{"compound": "substitutional In on an Hf site near the amorphous HfO2/amorphous In3GaZn2O8 interface", "system": "z = 0.7 Å into a-HfO2 (z = 0 at interface 2), bonding neighbors: 8 O", "method": "TASK", "remark": "one site in one model; a metastable level in HSE06; the glass itself may hold the carrier; includes a wider rearrangement of the stack; involves a charge at which the stack's own anions bond to each other; the same calculation in HSE06 missed its lab check", "trap energy ET − EV for the +1/0 transition, with respect to the a-In3GaZn2O8 valence band [eV]": 0.12}